{"compound": "BiSbS2F2", "space_group": "P21", "method": "hybrid DFT (HSE06)", "computed E_g [eV]": 2.2}
{"compound": "LiCuMnTe2", "space_group": "Fdd2", "method": "DFT (r2SCAN)", "maximum altermagnetic splitting ΔE_max [eV]": 0.31, "average altermagnetic spin splitting [eV]": 0.063, "E(lowest non-altermagnetic order) − E(lowest altermagnetic order) [meV per magnetic atom]": 21.0}
{"compound": "MoO2Cl2", "space_group": "Cmc21", "method": "r2SCAN+rVV10", "magnetic moment per atom [μB/atom]": 0.0}
{"compound": "Mg2Ni6BH", "space_group": "Fm-3m", "method": "DFT (r2SCAN)", "volume [Å3/atom]": 10}
{"compound": "POI2Br", "space_group": "C2/m", "method": "hybrid DFT (HSE06)", "computed lowest direct bandgap [eV]": 3.29}
{"compound": "barium zinc oxysulfide", "space_group": "Cmcm", "method": "HSEsol", "formation energy per atom [eV per atom]": -2.0}
{"compound": "Be2B2O5", "space_group": "Imm2", "method": "hybrid DFT (HSE06)", "computed lowest direct bandgap [eV]": 7.70}
{"compound": "Ba2Mn2SnAs4", "space_group": "Ibam", "method": "DFT (r2SCAN)", "ρ_calc [g/cm^3]": 5.53, "energy relative to competing phases [meV per atom]": 57, "cohesive energy [eV per atom]": 3.65}
{"compound": "CdNi2O3", "space_group": "P21/m", "method": "r2SCAN+U", "maximum magnetic moment on an individual atom [μ_B]": 1.68, "net magnetization [T]": 0.00, "energetic preference for ferromagnetism over the lowest-lying alternative ordering [meV per magnetic atom]": -42}
{"compound": "LiVF3", "space_group": "P21/c", "method": "r2SCAN+rVV10", "volume [Å3/atom]": 10}
{"compound": "LiGaSi2N4", "space_group": "Cmc21", "method": "hybrid DFT (HSE06)", "magnetic moment per atom [μB/atom]": 0.0}
{"compound": "YFe3Si2", "space_group": "P6/mmm", "method": "DFT (r2SCAN)", "volume [Å3/atom]": 14}
{"compound": "LiMo2N3", "space_group": "P63/mmc", "method": "DFT (r2SCAN)", "formation energy per atom [eV per atom]": -0.8}
{"compound": "Mn3Fe2Se6", "space_group": "Pmm2", "method": "hybrid DFT (HSE06)", "computed E_g [eV]": 1.9}
{"compound": "Li2InPS4", "space_group": "I-42m", "method": "TASK", "computed smallest vertical gap minus fundamental gap at the TASK level [eV]": 0.13}
{"compound": "HfFeH6", "space_group": "F-43m", "system": "species: H2", "method": "DFT (r2SCAN)", "H2 release energy [eV per molecule]": 0.38, "mass loss as H2 in the first decomposition step [%]": 1.68}